DFT results

OH-terminated α-cristobalite SiO₂(101) with 4.9 single Si-OH groups per nm², gain peak (mostly the O-H stretch of OH bonded to Hf) in the infrared difference spectrum (after less before, reacting groups only, field normal to the surface, 20 cm-1 line width) of the step O-HfI3* + H2O → O-HfI2(OH)* + HI (earlier: HfI4 binds at O-H and loses I as HI), 1.6 nm² cell
functional: r²SCAN+rVV10
remark: such values missed their lab check in r2SCAN+rVV10; the product may have lower forms
ν̃_harm: 3807 1/cm